crystal & symmetry & functional & remark & ΔE_f [eV atom⁻¹] \\
\hline
BeCu2SnS4 & I-4 & SevenNet-0 (machine-learned potential) & - & -0.53 \\
In₂CH₂ & P-3m1 & PBEsol & - & 0.67 \\
Mg4STeSe2 & Amm2 & r2SCAN & - & -1.38 \\
ZrPt₂Se₅Te & Cm & optB88-vdW & - & -0.61 \\
RbPBr₆ & C2/m & PBEsol & - & -0.76 \\
InGa5P3As3 & P3m1 & r2SCAN+SOC & doubtful: it includes the strain energy of another functional's geometry & -0.43 \\
LiAgZnGeTe₄ & I-4 & HSE06 & - & -0.43 \\
Fe₆CoNi₃ & Amm2 & PBEsol & - & 0.00 \\
Ba₂Cd₂As₂O & I4/mmm & LDA & doubtful: it includes the strain energy of another functional's geometry & -1.05 \\
MnAlSi & I4/mmm & PBEsol & - & -0.35 \\
K₂MgSnS₄ & I-42m & r2SCAN & - & -1.26 \\
CaSc2Pt3 & P4/mmm & HSE06 & doubtful: it includes the strain energy of another functional's geometry & -1.25 \\
CaBaSe2 & R-3m & PBEsol & - & -2.02 \\
SrNi₃ZnAl & P2/m & HSE06 & - & -0.24 \\
Ga3B4As7 & R3m & PET-OMat-S (machine-learned potential) & - & 0.06 \\
IrCoSi₂ & Pmn2₁ & PBEsol & - & -0.66 \\
SrP₃ & C2/m & RPA@r2SCAN & - & -0.75 \\
In4AuSb5 & Imm2 & PET-OMAD-S (machine-learned potential) & - & 0.02 \\
LiO₈ & P-1 & r2SCAN+D3(BJ) & - & -0.23 \\
AgMn₂AlO₄ & I-42m & r2SCAN & not the ground state & -1.96 \\
HfTiSi & P4/nmm & PET-OMat-S (machine-learned potential) & - & -0.72 \\
BaCdMgTe₃ & Cmcm & r2SCAN+D3(BJ)-ATM & doubtful: it includes the strain energy of another functional's geometry & -1.15 \\
YTiInAl & P4mm & MS-B86bl & not the ground state & -0.32 \\
ZrAgZn2 & Fm-3m & r2SCAN & - & -0.18 \\
AlNbO₄ (aluminium niobate) & Cmmm & LDA & - & -3.15 \\
Au₂ZnSiTe₄ & I-42m & rev-vdW-DF2 & - & 0.00 \\
In₂GeI₄ & C2/m & LDA & doubtful: it includes the strain energy of another functional's geometry & -0.64 \\
Sn₂BiSbSe₅ & Cm & PET-MAD-S 1.6 (machine-learned potential) & - & -0.35 \\
ordered Ba₅In₀.₅Ga₀.₅ & I4/mmm & HSE06 & - & -0.12 \\
La₂Ni₂O₃N & Fmmm & r2SCAN+rVV10 & - & -2.08 \\
Sc2H2IBr3 & P3m1 & r2SCAN+D3(BJ) & - & -1.58 \\
Au₃PSe₄ & Pmn2₁ & LAK & doubtful: it includes the strain energy of another functional's geometry & -0.01 \\